{"formula": "hexagonal GaN", "case": "iron–hydrogen defect pair (Fe_Ga–H_i), net spin 5 μB at charge +1 and 4 μB at charge 0, in a metastable form at charge +1", "xc": "DD-r2SCAN", "remark": "such values missed their lab check", "lattice relaxation energy in charge state +1, starting from the relaxed structure of charge state 0 [eV]": 0.68, "lattice relaxation energy in charge state 0, starting from the relaxed structure of charge state +1 [eV]": 1.35}
{"formula": "cubic BN", "sg": "F-43m, cubic", "case": "carbon atom occupying a boron lattice site (C_B), net spin 0 μB at charge +1 and 1 μB at charge 0", "xc": "r²SCAN", "remark": "one charge is never the lowest (negative U); from an extrapolated curve; such values missed their lab check", "lattice relaxation energy in charge state 0, starting from the relaxed structure of charge state +1 [eV]": 1.77, "Huang–Rhys factor S for relaxation in charge state 0 from the geometry of charge state +1": 21}
{"formula": "w-AlN", "case": "chromium atom occupying an aluminum lattice site (Cr_Al), net spin 1 μB at charge +2 and 2 μB at charge +1", "xc": "HSE06", "remark": "such values missed their lab check", "lattice relaxation energy in charge state +2, starting from the relaxed structure of charge state +1 [eV]": 0.71, "Huang–Rhys factor S for relaxation in charge state +2 from the geometry of charge state +1": 7.9, "ħΩ (charge +2, +2/+1 configuration coordinate) [meV]": 84, "lattice relaxation energy in charge state +1, starting from the relaxed structure of charge state +2 [eV]": 0.75, "Huang–Rhys factor S for relaxation in charge state +1 from the geometry of charge state +2": 8.4, "ħΩ (charge +1, +2/+1 configuration coordinate) [meV]": 83}
{"formula": "InGaZnO4", "sg": "P2/m", "case": "W on In's site next to a vacancy of Ga, with its cations ordered, on the In site with 6 O neighbours at a mean 2.19 Å, net spin 0 μB at charge 0 and 1 μB at charge -1, in a metastable form at charge 0", "xc": "HISS", "remark": "the same atoms are lower as another defect; such values missed their lab check", "lattice relaxation energy in charge state 0, starting from the relaxed structure of charge state -1 [eV]": 1.22, "Huang–Rhys factor S for relaxation in charge state 0 from the geometry of charge state -1": 36, "ħΩ (charge 0, 0/-1 configuration coordinate) [meV]": 30, "lattice relaxation energy in charge state -1, starting from the relaxed structure of charge state 0 [eV]": 1.23, "Huang–Rhys factor S for relaxation in charge state -1 from the geometry of charge state 0": 38, "ħΩ (charge -1, 0/-1 configuration coordinate) [meV]": 28}
{"formula": "hexagonal La2O3", "sg": "P-3m1", "case": "Ti on La's site, net spin 1 μB at charge 0 and 0 μB at charge -1, in a metastable form at charge -1", "xc": "r²SCAN", "remark": "such values missed their lab check", "lattice relaxation energy in charge state 0, starting from the relaxed structure of charge state -1 [eV]": 0.90, "Huang–Rhys factor S for relaxation in charge state 0 from the geometry of charge state -1": 26, "ħΩ (charge 0, 0/-1 configuration coordinate) [meV]": 29, "ħΩ (charge -1, 0/-1 configuration coordinate) [meV]": 24}
{"formula": "beta-Ga2O3", "sg": "C2/m", "case": "N on O's site next to a vacancy of Ga, on the Ga site with 4 O neighbours at a mean 1.84 Å and the O site with 3 Ga neighbours at a mean 1.87 Å, net spin 2 μB at charge 0 and 1 μB at charge -1", "xc": "HSE06", "remark": "one charge is never the lowest (negative U); such values missed their lab check", "lattice relaxation energy in charge state 0, starting from the relaxed structure of charge state -1 [eV]": 1.57, "Huang–Rhys factor S for relaxation in charge state 0 from the geometry of charge state -1": 57, "ħΩ (charge 0, 0/-1 configuration coordinate) [meV]": 24, "lattice relaxation energy in charge state -1, starting from the relaxed structure of charge state 0 [eV]": 1.63, "Huang–Rhys factor S for relaxation in charge state -1 from the geometry of charge state 0": 51, "ħΩ (charge -1, 0/-1 configuration coordinate) [meV]": 28}
{"formula": "tetragonal SrTiO3", "sg": "I4/mcm", "case": "Os on Ti's site, net spin 1 μB at charge -1 and 0 μB at charge -2", "xc": "HSE06", "remark": "depends on the cell's size; may include a distortion of the host itself; such values missed their lab check", "lattice relaxation energy in charge state -1, starting from the relaxed structure of charge state -2 [eV]": 0.55, "Huang–Rhys factor S for relaxation in charge state -1 from the geometry of charge state -2": 10, "ħΩ (charge -1, -1/-2 configuration coordinate) [meV]": 35, "lattice relaxation energy in charge state -2, starting from the relaxed structure of charge state -1 [eV]": 0.55, "Huang–Rhys factor S for relaxation in charge state -2 from the geometry of charge state -1": 11, "ħΩ (charge -2, -1/-2 configuration coordinate) [meV]": 34}
{"formula": "c-BP", "case": "potassium atom occupying a boron lattice site (K_B)", "xc": "HSE06", "remark": "not converged with the cell's size; unreliable, as a larger cell changes the relaxation energy greatly", "Franck-Condon shift dFC for capture of a hole by a center of charge -1 [eV]": 0.24, "mean phonon energy ħω for hole capture at q = -1 [meV]": 53}